{"formula": "low quartz (SiO₂)", "case": "v_O–Hf_Si center, charge +1, spin 1/2, about C1 symmetry", "xc": "HSE", "remark": "this charge is never the stable one", "net spin on all the Hf atoms [electrons]": 0.29, "net spin on all the O atoms [electrons]": 0.27, "net spin on all the Si atoms [electrons]": 0.45}
{"formula": "Sr₃Ti₂O₇ member of the Ruddlesden-Popper homologous series", "case": "(001) film at +1% biaxial strain, space group I4/mmm, the ideal Ruddlesden-Popper cell's axes a ≤ b, single domain at 0 K and fixed strain", "xc": "r2SCAN+rVV10 with PBEsol's Born charges and ε∞", "remark": "this method missed its lab check; functionals disagree on whether it's polar", "permittivity between fields of ±1 MV/cm (normal to the film)": 25.9, "polarization induced by 1 MV/cm (normal to the film) [μC/cm²]": 2.20, "energy density stored at 1 MV/cm (normal to the film) [J/cm³]": 1.10}
{"formula": "splitting of a free GaCl₃(C₂H₄) molecule into neutral GaCl₂(C₂H₄) and Cl fragments", "xc": "PBE0-D3(BJ)//ωB97X-D3(BJ)", "remark": "not checked against measurements", "bond dissociation energy at 0 K [eV]": 3.97}
{"formula": "rutile-phase TiO₂", "case": "(101) film clamped to the lattice of SnO2, space group Pc, the ideal rutile cell's axes", "xc": "PBEsol on r2SCAN+rVV10 geometries", "remark": "not checked against measurements", "mean Born effective charge of Ti along a [e]": 5.40, "mean Born effective charge of Ti along b [e]": 5.48, "mean Born effective charge of Ti along c [e]": 7.19, "mean Born effective charge of O along a [e]": -2.70, "mean Born effective charge of O along b [e]": -2.74, "mean Born effective charge of O along c [e]": -3.59}
{"formula": "CF4 adsorbed on bare monoclinic HfO2(-111)", "case": "coverage 0.76 per nm², intact", "xc": "r2SCAN+rVV10", "net Bader charge on the adsorbate [e]": -0.02, "vacuum level shift on adsorption [eV]": -0.27}
{"formula": "substrate-free film with 6 layers of cations cut parallel to (100) from a theta-phase Al₂O₃ crystal (C2/m)", "case": "indexed on a 11.8 × 2.9 × 5.6 Å cell, 2×1 cell, with 2 HCl taken up on each face per 33 Å² cell", "xc": "r2SCAN+rVV10", "remark": "not checked against measurements", "surface stress along the cell's 5.81 Å edge (positive if tensile) [N/m]": 0.92, "surface stress perpendicular to the cell's 5.81 Å edge (positive if tensile) [N/m]": 0.87, "magnitude of the shear surface stress along the cell's 5.81 Å edge [N/m]": 0.00}
{"formula": "YNi₁₂B₆", "sg": "R-3m", "case": "r2SCAN structure", "xc": "r2SCAN + spin-orbit coupling + Boltzmann transport with a constant mean free path", "remark": "the same calculation in r2SCAN missed its lab check", "apparent carrier density from the size of the mean Hall coefficient at 295 K [×10²² cm⁻³]": 20.1, "Hall mobility at 295 K per nm of mean free path [cm²/(V s)]": 0.223}
{"formula": "amorphous In-Ga-Zn oxide (In:Ga:Zn = 1:4:1)", "case": "O atom (neighbours Ga at 1.86 Å (which has 3 O), Ga at 1.87 Å (4 O), In at 2.33 Å (5 O), In at 2.47 Å (6 O); 2.11 Å from the defect) at an O vacancy holding one H (charge +1; as H on metal; the missing O was bonded to 1 In and 2 Ga; nearest metals Ga at 1.7 Å, Ga at 1.9 Å, In at 2.2 Å, Ga at 3.4 Å and In at 3.4 Å)", "xc": "r2SCAN ΔSCF", "remark": "not checked against measurements; a learned potential made the glass; without the cell's charged background, about 0.2 eV higher per unit of positive charge", "core-level O 1s binding-energy shift (relative to its element's mean in the defect-free film) [eV]": 0.70}
{"formula": "WSi2", "sg": "I4/mmm", "case": "C11b structure, under a constant hydrostatic pressure of 8 GPa, in tension along [100], other stresses relaxed, stress and strain counted from the hydrostatic state", "xc": "r²SCAN", "remark": "not checked against measurements; approximate; only a few wavevectors were tested", "true stress at the first instability (by a soft phonon) [GPa]": 42.1, "engineering tensile strain at the first instability [%]": 13.6}
{"formula": "amorphous Ga₂O₃", "case": "O atom (neighbours Ga at 1.90 Å (which has 4 O), Ga at 2.00 Å (4 O), Ga at 2.12 Å (4 O), Ga at 2.14 Å (5 O); 2.28 Å from the defect) at an O vacancy (charge 0; the missing O was bonded to 3 Ga; nearest metals Ga at 1.5 Å, Ga at 1.7 Å, Ga at 2.0 Å, Ga at 2.8 Å and Ga at 3.1 Å)", "xc": "r²SCAN", "remark": "such values missed their lab check; a learned potential made the glass", "quadrupole coupling C_Q of ¹⁷O [MHz]": -3.77, "field-gradient asymmetry η": 0.21}
{"formula": "[TiO(OH)₄]²⁻(aq) + C₄H₆O₆(aq) ⇌ [Ti(C₄H₃O₆)(OH)₃(H₂O)]²⁻(aq) + H₂O", "case": "ligand, in any protonation state: L-tartrate", "xc": "ωB97M-V/SMD//B3LYP-D4 with no outer waters", "remark": "not checked against measurements, and ωB97M-V/SMD's mean absolute error on binding constants is 8.1 log units", "log10 of the equilibrium constant at 25 °C": 23.9, "standard Gibbs energy of reaction at 25 °C [kJ/mol]": -136.6}
{"formula": "4H-SiC(0001), with one OH on each top Si atom", "case": "O atom (in ClMoO2; bonded to Mo; accepting an H bond from O; one of 2 alike) of the adsorbed product of the step O-H* + MoO2Cl2 → O-MoO2Cl* + HCl, coverage 1.02 per nm²", "xc": "r2SCAN on r2SCAN+rVV10 geometries", "remark": "an idealized termination; the product may have lower forms", "Bader charge of O (ground state) [e]": -0.79}
{"formula": "zinc-blende AlAs", "sg": "F-43m", "case": "Cu migration by the interstitial mechanism, path: the lowest for long-range travel, charge +1", "xc": "r²SCAN", "remark": "not checked against measurements", "migration barrier at a hydrostatic volume change of -1.5% [eV]": 0.372, "migration barrier at a hydrostatic volume change of +1.5% [eV]": 0.382, "migration barrier at -2% biaxial strain in the (001) plane in the most favourable orientation [eV]": 0.355, "migration barrier at +2% biaxial strain in the (001) plane in the most favourable orientation [eV]": 0.365, "migration barrier at -1% strain under uniaxial stress along [110] in the most favourable orientation [eV]": 0.372, "migration barrier at +1% strain under uniaxial stress along [110] in the most favourable orientation [eV]": 0.377}
{"formula": "(100)-oriented β-ZrF₄ surface", "case": "reaction Zr(CF3COO)4* → Zr vacancy + Zr(CF3COO)4(g) at a top Zr atom (originally bonded to 6 F), 1.54 nm² cell", "xc": "r2SCAN+rVV10", "remark": "not checked against measurements; a state may be metastable", "desorption energy of the etch product [eV]": 4.55}
{"formula": "H at the Σ5 (001) twist grain boundary in fcc Cu", "case": "one solute atom per 0.64 nm²", "xc": "GGA-PBEsol", "remark": "only its sign in r2SCAN was checked against measurements", "Rice-Wang change in the work of separation per solute atom (negative if embrittling) (solute at its most stable site on either fracture surface) [eV]": -0.48}
{"formula": "gas-phase ion-pair formation e⁻ + disilazane → NSi2H6⁺ (rearranged) + H⁻ + e⁻", "xc": "PBE0-D3(BJ)//ωB97X-D3(BJ)", "remark": "not checked against measurements", "thermochemical threshold energy at 0 K [eV]": 9.79}
{"formula": "WN", "sg": "Pm-3m", "case": "interstitial H, most stable site, H next to 6 W", "xc": "r²SCAN", "vibrational energy ħω of H in the fixed host (lowest of three modes) [meV]": 93, "vibrational energy ħω of H in the fixed host (middle of three modes) [meV]": 93, "vibrational energy ħω of H in the fixed host (highest of three modes) [meV]": 93}
{"formula": "single gas-phase pair of neutral Fe and Te atoms", "case": "lowest electronic state found, positive if the Te end is positive", "xc": "scalar-relativistic r2SCAN", "dipole moment (1.3 Å apart) [D]": -0.07, "dipole moment (1.4 Å apart) [D]": -0.58, "dipole moment (1.5 Å apart) [D]": -1.22, "dipole moment (1.6 Å apart) [D]": -2.00, "dipole moment (1.8 Å apart) [D]": -2.68, "dipole moment (2 Å apart) [D]": -3.39}
{"formula": "the aqueous reaction H2O + SiH2(OH)(PH2) → SiH2(OH)2 + PH3", "case": "undissociated molecules at 1 mol/L in pure water, no explicit solvent", "xc": "ωB97M-V/SMD//B3LYP-D4", "remark": "checked against only a few measurements", "Gibbs energy of reaction at 25 °C [kJ/mol]": -88.4, "electronic energy of reaction [kJ/mol]": -73.3}
{"formula": "bare MgO(100)", "case": "surface O atom (bonded to H and 5 Mg; donating an H bond to F; 0.1 Å above the adsorbate-free surface's top heavy atom) beside reacted HF (split into F (on Mg) and H (on O)), coverage 0.71 per nm²", "xc": "r2SCAN ΔSCF on r2SCAN+rVV10 geometries", "remark": "its lab check passed, but had no case like this; other products may be lower", "core-level O 1s binding energy (from the vacuum level of the adsorbate-free surface, calibrated to one measured line) [eV]": 535.70, "core-level O 1s binding-energy shift (relative to the substrate's own line) [eV]": 1.83, "initial-state part of the O 1s shift (relative to the substrate's own line) [eV]": 1.34, "final-state (screening) part of the O 1s shift (relative to the substrate's own line) [eV]": 0.49}
{"formula": "H interstitial in 3:1:2 (In:Ga:Zn) amorphous In-Ga-Zn oxide", "case": "168-atom sample no. 7", "xc": "HISS", "remark": "a learned potential made the glass; the activation energy is too high, to judge by measurements", "long-range migration barrier from the deepest site (charge +1) [eV]": 1.52}
{"formula": "amorphous InGaZnO₄ cooled from the melt at 3 K/ps", "case": "In atom (neighbours O at 2.05, 2.08, 2.08, 2.27 and 2.48 Å; nearest metal In at 3.17 Å; 4.04 Å from the defect) at an O vacancy (charge +1; the missing O was bonded to 2 In and 1 Zn; nearest metals In at 2.0 Å, In at 2.1 Å, Zn at 2.1 Å, Ga at 2.9 Å and Zn at 3.4 Å)", "xc": "LAK on r2SCAN geometries", "remark": "a learned potential made the glass; this form is never the stable one in HSE06", "net s spin on the atom (in its PAW sphere) [electrons]": 0.004, "net p spin on the atom (in its PAW sphere) [electrons]": 0.003, "net d spin on the atom (in its PAW sphere) [electrons]": 0.001}
{"formula": "TiN", "sg": "Fm-3m", "case": "Al migration by the vacancy mechanism, on Ti's site, paired with a vacancy of Ti, rich limits set by the pure elements or spontaneous vacancies, ignoring other compounds", "xc": "optB86b-vdW on r2SCAN geometries", "remark": "the same calculation in r2SCAN missed its lab check; diffusion in real samples may be far faster", "activation energy of diffusion with equilibrium vacancies (Ti-rich) [eV]": 6.20, "activation energy of diffusion with equilibrium vacancies (N-rich) [eV]": 3.69}
{"formula": "reaction Ti(N(CH3)2)3(Cp)* → Ti(N(CH3)2)3* + (Cp)* on Al-terminated γ-TiAl(110)", "xc": "harmonic transition-state theory on RPBE//rev-vdW-DF2", "remark": "no saddle, and the path may rise further", "log10 of the backward rate constant in s⁻¹ (300 °C, per site at unit coverages)": -2.9, "log10 of the reaction probability per collision from the gas (300 °C)": -21.1}
{"formula": "splitting of a free MoFCl₄ molecule into neutral MoFCl₃ and Cl fragments", "xc": "PBE0-D3(BJ)//ωB97X-D3(BJ)", "remark": "not checked against measurements", "bond dissociation energy at 0 K [eV]": 2.09}
{"formula": "the gas-phase reaction CuI → Cu + I", "xc": "a collision-limit estimate on r2SCAN-D4//PBE0-D3(BJ)", "remark": "not checked against measurements", "log10 of an upper bound on the high-pressure rate constant in s⁻¹ (200 °C)": -15.9, "log10 of an upper bound on the high-pressure rate constant in s⁻¹ (300 °C)": -10.6, "log10 of an upper bound on the high-pressure rate constant in s⁻¹ (400 °C)": -6.9}
{"formula": "H-terminated Si(001)-(2×1) with nonrebonded SB steps", "case": "reaction SiH4(g) + H* → SiH3* + H2(g) (exchange with a surface group; the molecule's Si atom gives one of its own H atoms to the leaving group, and takes the surface's) at a surface Si atom at a step's edge, 4.73 nm² cell", "xc": "HSE06-D3(BJ)//r2SCAN+rVV10", "remark": "not checked against measurements", "adsorption energy before reaction (negative if bound) [eV]": -0.27, "reaction energy (from the separated reactants to the separated products) [eV]": -0.15, "reaction energy (from the separated reactants to the adsorbed products, before desorption) [eV]": -0.20, "desorption energy of the gaseous product [eV]": 0.05}
{"formula": "an isolated pair of neutral Ru and Bi atoms", "case": "lowest electronic state found, spin-unrestricted", "xc": "scalar-relativistic r2SCAN", "remark": "spin-contaminated, so the true ground state's may differ", "net number of unpaired spins (2.2 Å apart)": 1, "net number of unpaired spins (2.4 Å apart)": 1}
{"formula": "gas-phase reaction Ru(EtCp)(dmpd) + Si(OH)4 → Ru(OSi(OH)3)(EtCp) + Hdmpd", "case": "second reactant: a molecular model of a silanol, in a model with no Si-H; surface modeled: silica; Hdmpd: 2,4-dimethyl-1,3-pentadiene, dmpd: 2,4-dimethylpentadienyl", "xc": "ωB97X-D3(BJ)", "activation entropy at 298 K and 1 bar (from separated reactants, singlet path) [J/(mol K)]": -193.3, "zero-point contribution to the activation enthalpy (from separated reactants, singlet path) [kJ/mol]": -7.8}
{"formula": "amorphous silicon nitride with 20 at.% incorporated H (SiN:H, simulated as Si₄₄N₆₂H₂₆)", "case": "one H2 molecule, at one cell's lowest site, centred 2.02 Å from the nearest atom of the undisturbed glass, closest contact H to H 2.01 Å, at rest", "xc": "r2SCAN+rVV10", "remark": "the glass is a bond-switching model", "harmonic wavenumber of the guest with the glass held still (highest mode) [cm-1]": 4280, "harmonic wavenumber of the guest with the glass held still (2nd highest mode) [cm-1]": 550, "harmonic wavenumber of the guest with the glass held still (3rd highest mode) [cm-1]": 480, "harmonic wavenumber of the guest with the glass held still (4th highest mode) [cm-1]": 450, "harmonic wavenumber of the guest with the glass held still (5th highest mode) [cm-1]": 310, "harmonic wavenumber of the guest with the glass held still (6th highest mode) [cm-1]": 200}
{"formula": "amorphous In-Ga-Zn oxide (In:Ga:Zn = 2:2:1)", "case": "H atom (neighbours In at 1.75 Å (which has 3 O); nearest O at 2.75 and 2.99 Å) at interstitial H (charge -1; as H on metal; nearest metals In at 1.7 Å, In at 3.1 Å, In at 3.2 Å, Ga at 3.4 Å and Ga at 3.5 Å)", "xc": "HSE06 on r2SCAN geometries", "remark": "such values missed their lab check, which had only other elements; a learned potential made the glass; usually not the lowest form at this charge; includes a lasting rearrangement of the glass", "quadrupole coupling C_Q of ²H [MHz]": 0.056, "field-gradient asymmetry η": 0.08}
{"formula": "one Co atom on free-standing pristine monolayer 1T-ZrS2", "xc": "HSE06+rVV10 on r2SCAN+rVV10 geometries", "remark": "the same calculation in r2SCAN+rVV10 missed its lab check", "binding energy (at its deepest site, against the free atom, positive if bound) [eV]": 3.04, "energy relative to the free atom (at the transition state for passing through) [eV]": -0.64}